{"formula": "BiSbSTe2", "case": "freestanding sheet", "xc": "DFT-HSE06", "VBM depth below vacuum [eV]": 5.52}
{"formula": "germanium selenide", "case": "freestanding sheet", "xc": "DFT-PBEsol", "VBM depth below vacuum [eV]": 4.51}
{"formula": "ordered In0.5Ga0.5Se", "case": "freestanding sheet", "xc": "HSE06@PBE", "remark": "doubtful", "VBM depth below vacuum [eV]": 6.28}
{"formula": "Bi3SbTe6", "case": "sheet, -3% biaxial strain in its plane", "xc": "PBE+D3(BJ)", "remark": "doubtful", "VBM depth below vacuum [eV]": 4.09}
{"formula": "GeSb2Te4", "case": "sheet", "xc": "DFT-PBEsol", "VBM depth below vacuum [eV]": 4.84}
{"formula": "SnBiInTe4", "case": "freestanding sheet, strained +1.5% along both in-plane axes", "xc": "DFT-PBE", "remark": "doubtful", "VBM depth below vacuum [eV]": 4.95}
{"formula": "InSe", "case": "sheet", "xc": "HSEsol", "VBM depth below vacuum [eV]": 6.58}
{"formula": "indium monosulfide", "case": "freestanding sheet, constrained to the InSe lattice", "xc": "DFT-HSE06", "VBM depth below vacuum [eV]": 6.64}
{"formula": "HfSSe", "case": "freestanding sheet", "xc": "rSCAN", "remark": "doubtful", "VBM depth below vacuum [eV]": 6.04}
{"formula": "ScSbSeTe2", "case": "freestanding sheet, uniaxially strained by +1% along a shortest lattice vector, transverse dimensions unchanged", "xc": "DFT (LDA)", "remark": "doubtful: the k-points may have missed a band edge, or a crossing of bands", "VBM depth below vacuum [eV]": 6.06}
{"formula": "PbSnO2", "case": "sheet, +1.5% uniaxial strain along a shortest lattice vector", "xc": "DFT-r2SCAN", "remark": "doubtful", "VBM depth below vacuum [eV]": 6.04}
{"formula": "zirconium diselenide", "case": "freestanding sheet", "xc": "DFT-PBEsol", "VBM depth below vacuum [eV]": 5.52}
{"formula": "boron phosphide", "case": "freestanding sheet", "xc": "DFT (LDA)", "VBM depth below vacuum [eV]": 5.27}
{"formula": "WSSe", "case": "sheet", "xc": "DFT-PBE", "remark": "doubtful", "VBM depth below vacuum [eV]": 5.06}
{"formula": "ZnBi2Te4", "case": "sheet, on the lattice of MnBi2Te4", "xc": "DFT-PBE", "VBM depth below vacuum [eV]": 5.08}
{"formula": "gallium(II) sulfide", "case": "freestanding sheet, strained +1.5% along both in-plane axes", "xc": "DFT (LDA)", "VBM depth below vacuum [eV]": 6.36}
{"formula": "TiMo3S6Se2", "case": "freestanding sheet", "xc": "DFT-HSE06", "remark": "doubtful: the step to a band edge, which was taken from another method's bands, may not hold here", "VBM depth below vacuum [eV]": 6.11}
{"formula": "BiInSe3", "case": "freestanding sheet, uniaxial strain of +3.6% in the sheet plane, transverse to the shortest primitive vector, no Poisson relaxation", "xc": "DFT-PBEsol", "VBM depth below vacuum [eV]": 5.73}
{"formula": "SnBi2Se2Te2", "case": "freestanding sheet", "xc": "rVV10", "remark": "doubtful", "VBM depth below vacuum [eV]": 4.79}
{"formula": "Hf2ZrTi2S10", "case": "freestanding sheet, uniaxially strained in-plane by +1%, normal to a shortest lattice vector", "xc": "DFT-HSE06", "VBM depth below vacuum [eV]": 6.61}
{"formula": "aluminum monoselenide", "case": "freestanding sheet, uniaxial Δa/a0 = +1.5%, with a the shortest lattice vector", "xc": "PBEsol+D3(BJ)", "VBM depth below vacuum [eV]": 5.09}
{"formula": "WMoS4", "case": "sheet, +2.25% biaxial strain in its plane", "xc": "DFT-HSE06", "VBM depth below vacuum [eV]": 6.26}
{"formula": "Sb2Se2Te", "case": "freestanding sheet", "xc": "rSCAN", "remark": "doubtful", "VBM depth below vacuum [eV]": 5.73}
{"formula": "Bi3InTe6", "case": "freestanding sheet", "xc": "DFT-PBEsol", "remark": "doubtful", "VBM depth below vacuum [eV]": 5.44}
{"formula": "platinum diselenide", "case": "freestanding sheet", "xc": "DFT-HSE06", "VBM depth below vacuum [eV]": 6.17}
{"formula": "Hf2ZrTiS8", "case": "freestanding sheet", "xc": "HSEsol", "VBM depth below vacuum [eV]": 6.85}
{"formula": "antimony trisulfide", "case": "freestanding sheet", "xc": "HSE06@PBE", "VBM depth below vacuum [eV]": 6.22}
{"formula": "molybdenum dibromide dioxide", "case": "freestanding sheet, strained +1% along both in-plane axes", "xc": "DFT-PBEsol", "VBM depth below vacuum [eV]": 7.01}
{"formula": "Bi3SbS6", "case": "freestanding sheet", "xc": "LAK", "remark": "doubtful", "VBM depth below vacuum [eV]": 6.42}
{"formula": "MgP2TiS6", "case": "freestanding sheet", "xc": "DFT-r2SCAN", "remark": "not the ground state", "VBM depth below vacuum [eV]": 4.80}
{"formula": "TlGaTe2", "case": "sheet, +1.5% uniaxial strain in its plane, at right angles to a shortest lattice vector", "xc": "DFT-PBE", "remark": "doubtful", "VBM depth below vacuum [eV]": 4.69}
{"formula": "ordered GaSe0.5S0.5", "case": "freestanding sheet, strained +3% along both in-plane axes", "xc": "HSE06@PBE", "remark": "doubtful", "VBM depth below vacuum [eV]": 6.27}